Computed values

When the polar Pca2₁ phase of Hf0.5Zr0.5O2 with 6.25 cat.% Fe and compensating vacancies on 1.56% of O sites (zero stress, single Hf15Zr15Fe2O63 SQS, single domain, axis 1 ∥ long axis, axis 3 ∥ P (fluorite reference)) is calculated with hybrid DFT (HSE06) (remark: not checked against measurements), the C44 is 82 GPa, the C55 is 70 GPa and the C66 is 111 GPa.
When the polar Pca2₁ phase of Hf0.5Zr0.5O2 with 3.12 cat.% Ca and compensating vacancies on 1.56% of O sites (zero stress, single Zr16Hf15CaO63 SQS, single domain, axis 1 ∥ long axis, axis 3 ∥ P (fluorite reference)) is calculated with DFT (r2SCAN) (remark: not checked against measurements), the C44 is 86 GPa, the C55 is 80 GPa and the C66 is 116 GPa.
We ran DFT (r2SCAN) on polar orthorhombic (Pca2_1) Hf0.5Zr0.5O2, La on 3.12% of cation sites, Ga on 3.12% of cation sites, compensating O vacancies on 1.56% of O sites (zero stress, single Hf15Zr15LaGaO63 SQS, single domain, axis 1 ∥ long axis, axis 3 ∥ P (fluorite reference)) (remark: not checked against measurements) and found that its C44 is 88 GPa, its C55 is 82 GPa and its C66 is 114 GPa.
We ran hybrid DFT (HSE06) on polar orthorhombic (Pca2_1) Hf0.5Zr0.5O2, Gd on 12.5% of cation sites, Ge on 6.25% of cation sites, compensating O vacancies on 3.12% of O sites (zero stress, single Hf13Zr13Gd4Ge2O62 SQS, single domain, axis 1 ∥ long axis, axis 3 ∥ P (fluorite reference)) (remark: not checked against measurements) and found that its C44 is 63 GPa, its C55 is 54 GPa and its C66 is 85 GPa.
We ran DFT (r2SCAN) on the polar Pca2₁ phase of ZrO2 with 6.25 cat.% La and 6.25 cat.% Nb (one Zr28La2Nb2O64 quasi-random supercell as a single-domain (001) film, equibiaxial strain of 0%, Voigt axes set with 1 on the long axis and 3 on the polarization vector counted from the fluorite structure) (remark: not checked against measurements) and found that its C44 is 79 GPa, its C55 is 71 GPa and its C66 is 107 GPa.
When the polar Pca2₁ phase of ZrO2 with 3.12 cat.% Ge and 3.12 cat.% Ti (zero stress, single Zr30GeTiO64 SQS, single domain, axis 1 ∥ long axis, axis 3 ∥ P (fluorite reference)) is calculated with DFT (r2SCAN) (remark: not checked against measurements), the C44 is 78 GPa, the C55 is 63 GPa and the C66 is 102 GPa.
When polar orthorhombic (Pca21) HfO2 with Gd on 6.25% of the cation sites and compensating vacancies on 1.56% of the O sites ((111) film at -2% biaxial strain, one quasi-random Hf30Gd2O63 cell, single domain, axis 1 the long one and 3 along the polarization as counted from fluorite) is calculated with DFT-PBEsol (remark: not checked against measurements), the C44 is 86 GPa, the C55 is 85 GPa and the C66 is 124 GPa.
We ran DFT-PBEsol on the polar Pca2₁ phase of Hf0.5Zr0.5O2 with 6.25 cat.% Sc and compensating vacancies on 1.56% of O sites (one Hf15Zr15Sc2O63 quasi-random supercell as a single-domain (111) film, equibiaxial strain of +1%, Voigt axes set with 1 on the long axis and 3 on the polarization vector counted from the fluorite structure) (remark: not checked against measurements) and found that its C44 is 77 GPa, its C55 is 73 GPa and its C66 is 109 GPa.
We ran r²SCAN+rVV10 on the polar Pca2₁ phase of ZrO2 with 6.25 cat.% Ga and compensating vacancies on 1.56% of O sites (one Zr30Ga2O63 quasi-random supercell as a single-domain (111) film, equibiaxial strain of -1%, Voigt axes set with 1 on the long axis and 3 on the polarization vector counted from the fluorite structure) (remark: not checked against measurements; the polar phase is strongly distorted) and found that its C44 is 54 GPa, its C55 is 51 GPa and its C66 is 69 GPa.
When the polar Pca2₁ phase of ZrO2 with 3.12 cat.% Y and 3.12 cat.% V (zero stress, single Zr30YVO64 SQS, single domain, axis 1 ∥ long axis, axis 3 ∥ P (fluorite reference)) is calculated with DFT (r2SCAN) (remark: not checked against measurements), the C44 is 79 GPa, the C55 is 67 GPa and the C66 is 104 GPa.
We ran DFT (r2SCAN) on polar orthorhombic (Pca21) ZrO2 with Sc on 9.38% of the cation sites and V on 9.38% of the cation sites (stress-free, one quasi-random Zr26Sc3V3O64 cell, single domain, axis 1 the long one and 3 along the polarization as counted from fluorite) (remark: not checked against measurements) and found that its C44 is 69 GPa, its C55 is 36 GPa and its C66 is 42 GPa.
We ran DFT (LDA) on the polar Pca2₁ phase of ZrO2 with 6.25 cat.% La and compensating vacancies on 1.56% of O sites (one Zr30La2O63 quasi-random supercell as a single-domain (001) film, equibiaxial strain of -3%, Voigt axes set with 1 on the long axis and 3 on the polarization vector counted from the fluorite structure) (remark: not checked against measurements) and found that its C44 is 81 GPa, its C55 is 89 GPa and its C66 is 128 GPa.
We ran hybrid DFT (HSE06) on polar orthorhombic (Pca2_1) HfO2, Gd on 6.25% of cation sites, Ce on 3.12% of cation sites, compensating O vacancies on 1.56% of O sites (zero stress, single Hf29Gd2CeO63 SQS, single domain, axis 1 ∥ long axis, axis 3 ∥ P (fluorite reference)) (remark: not checked against measurements) and found that its C44 is 88 GPa, its C55 is 76 GPa and its C66 is 114 GPa.
When polar orthorhombic (Pca21) ZrO2 with Be on 3.12% of the cation sites and compensating vacancies on 1.56% of the O sites ((111) film at 0% biaxial strain, one quasi-random Zr31BeO63 cell, single domain, axis 1 the long one and 3 along the polarization as counted from fluorite) is calculated with r²SCAN+rVV10 (remark: not checked against measurements), the C44 is 82 GPa, the C55 is 78 GPa and the C66 is 114 GPa.
We ran DFT-PBEsol on polar orthorhombic (Pca21) ZrO2 with N on 3.12% of the anion sites and compensating vacancies on 1.56% of the O sites (stress-free, Zr32O61N2 cell, single domain, axis 1 the long one and 3 along the polarization as counted from fluorite) (remark: not checked against measurements) and found that its C44 is 77 GPa, its C55 is 79 GPa and its C66 is 111 GPa.
When the polar Pca2₁ phase of Hf0.5Zr0.5O2 with 6.25 cat.% Ba and compensating vacancies on 3.12% of O sites (one Hf15Zr15Ba2O62 quasi-random supercell as a single-domain (111) film, equibiaxial strain of -2%, Voigt axes set with 1 on the long axis and 3 on the polarization vector counted from the fluorite structure) is calculated with DFT-PBEsol (remark: not checked against measurements), the C44 is 79 GPa, the C55 is 70 GPa and the C66 is 89 GPa.
When Si-alloyed polar Pca2₁ HfO2 with Si on 6.25% of cation sites (one Hf30Si2O64 quasi-random supercell as a single-domain (001) film, equibiaxial strain of 0%, Voigt axes set with 1 on the long axis and 3 on the polarization vector counted from the fluorite structure) is calculated with DFT (r2SCAN) (remark: not checked against measurements), the C44 is 87 GPa, the C55 is 34 GPa and the C66 is 99 GPa.
When HfO2:(Sc,F) in the polar Pca2₁ phase, 6.25% cation-site Sc and 3.12% anion-site F (zero stress, single Hf30Sc2O62F2 SQS, single domain, axis 1 ∥ long axis, axis 3 ∥ P (fluorite reference)) is calculated with DFT (r2SCAN) (remark: not checked against measurements), the C44 is 94 GPa, the C55 is 91 GPa and the C66 is 131 GPa.
We ran DFT (LDA) on the polar Pca2₁ phase of ZrO2 with 6.25 cat.% Lu and compensating vacancies on 1.56% of O sites (one Zr30Lu2O63 quasi-random supercell as a single-domain (001) film, equibiaxial strain of 0%, Voigt axes set with 1 on the long axis and 3 on the polarization vector counted from the fluorite structure) (remark: not checked against measurements) and found that its C44 is 81 GPa, its C55 is 83 GPa and its C66 is 116 GPa.
When the polar Pca2₁ phase of ZrO2 with 6.25 cat.% In and 6.25 cat.% Ta (zero stress, single Zr28In2Ta2O64 SQS, single domain, axis 1 ∥ long axis, axis 3 ∥ P (fluorite reference)) is calculated with DFT (r2SCAN) (remark: not checked against measurements), the C44 is 84 GPa, the C55 is 79 GPa and the C66 is 116 GPa.
When the polar Pca2₁ phase of ZrO2 with 6.25 cat.% Gd and compensating vacancies on 1.56% of O sites (one Zr30Gd2O63 quasi-random supercell as a single-domain (001) film, equibiaxial strain of +3%, Voigt axes set with 1 on the long axis and 3 on the polarization vector counted from the fluorite structure) is calculated with DFT (LDA) (remark: not checked against measurements), the C44 is 72 GPa, the C55 is 61 GPa and the C66 is 87 GPa.
When the polar Pca2₁ phase of Hf0.5Zr0.5O2 with 3.12 cat.% Ca and compensating vacancies on 1.56% of O sites (one Zr16Hf15CaO63 quasi-random supercell as a single-domain (111) film, equibiaxial strain of +1%, Voigt axes set with 1 on the long axis and 3 on the polarization vector counted from the fluorite structure) is calculated with DFT (r2SCAN) (remark: not checked against measurements), the C44 is 82 GPa, the C55 is 72 GPa and the C66 is 108 GPa.
When the polar Pca2₁ phase of ZrO2 with 6.25 cat.% Co and compensating vacancies on 3.12% of O sites (zero stress, single Zr30Co2O62 SQS, single domain, axis 1 ∥ long axis, axis 3 ∥ P (fluorite reference)) is calculated with hybrid DFT (HSE06) (remark: not checked against measurements), the C44 is 76 GPa, the C55 is 63 GPa and the C66 is 100 GPa.
When polar orthorhombic (Pca21) ZrO2 with Ce on 6.25% of the cation sites ((001) film at 0% biaxial strain, one quasi-random Zr30Ce2O64 cell, single domain, axis 1 the long one and 3 along the polarization as counted from fluorite) is calculated with r²SCAN+rVV10 (remark: not checked against measurements), the C44 is 85 GPa, the C55 is 84 GPa and the C66 is 119 GPa.
When the polar Pca2₁ phase of ZrO2 with 6.25 cat.% Tb and compensating vacancies on 1.56% of O sites (zero stress, single Zr30Tb2O63 SQS, single domain, axis 1 ∥ long axis, axis 3 ∥ P (fluorite reference)) is calculated with r²SCAN+rVV10 (remark: not checked against measurements), the C44 is 76 GPa, the C55 is 77 GPa and the C66 is 111 GPa.
When the polar Pca2₁ phase of Hf0.5Zr0.5O2 with 6.25 cat.% Y and compensating vacancies on 1.56% of O sites (one Hf15Zr15Y2O63 quasi-random supercell as a single-domain (111) film, equibiaxial strain of -1%, Voigt axes set with 1 on the long axis and 3 on the polarization vector counted from the fluorite structure) is calculated with DFT (LDA) (remark: not checked against measurements), the C44 is 86 GPa, the C55 is 89 GPa and the C66 is 125 GPa.
We ran r²SCAN+rVV10 on Hf0.5Zr0.5O2 in space group Pca2₁ (No. 29) (one Hf16Zr16O64 quasi-random supercell as a single-domain (001) film, equibiaxial strain of +1%, Voigt axes set with 1 on the long axis and 3 on the polarization vector counted from the fluorite structure) (remark: not checked against measurements) and found that its C44 is 91 GPa, its C55 is 87 GPa and its C66 is 124 GPa.
We ran DFT (r2SCAN) on polar orthorhombic (Pca2_1) ZrO2, La on 6.25% of cation sites, Ga on 6.25% of cation sites, compensating O vacancies on 3.12% of O sites (zero stress, single Zr28La2Ga2O62 SQS, single domain, axis 1 ∥ long axis, axis 3 ∥ P (fluorite reference)) (remark: not checked against measurements; the polar phase is strongly distorted) and found that its C44 is 51 GPa, its C55 is 38 GPa and its C66 is 63 GPa.
We ran DFT-PBEsol on polar orthorhombic ZrO2 containing Si on 6.25% of cation sites and uncompensated V_O on 1.56% of O sites (zero stress, single Zr30Si2O63 SQS, single domain, axis 1 ∥ long axis, axis 3 ∥ P (fluorite reference)) (remark: not checked against measurements) and found that its C44 is 74 GPa, its C55 is 52 GPa and its C66 is 92 GPa.
When polar orthorhombic (Pca21) Hf0.5Zr0.5O2 with Mg on 9.38% of the cation sites and compensating vacancies on 4.69% of the O sites (stress-free, one quasi-random Zr15Hf14Mg3O61 cell, single domain, axis 1 the long one and 3 along the polarization as counted from fluorite) is calculated with r²SCAN+rVV10 (remark: not checked against measurements), the C44 is 67 GPa, the C55 is 61 GPa and the C66 is 89 GPa.
We ran hybrid DFT (HSE06) on ZrO2:(Ga,F) in the polar Pca2₁ phase, 12.5% cation-site Ga and 6.25% anion-site F (zero stress, single Zr28Ga4O60F4 SQS, single domain, axis 1 ∥ long axis, axis 3 ∥ P (fluorite reference)) (remark: not checked against measurements) and found that its C44 is 73 GPa, its C55 is 19 GPa and its C66 is 62 GPa.
When polar orthorhombic (Pca21) ZrO2 ((001) film at +2% biaxial strain, single domain, axis 1 the long one and 3 along the polarization as counted from fluorite) is calculated with DFT (r2SCAN) (remark: not checked against measurements), the C44 is 81 GPa, the C55 is 61 GPa and the C66 is 94 GPa.